Simulation summary

We ran r²SCAN+rVV10 on monoclinic Na2Li3TlBr6 in C2/m and found that its theoretical band gap is 3.2 eV.
We ran r2SCAN on K2NaAg3(CN)6 in P-31m and found that its theoretical least direct gap is 2.82 eV.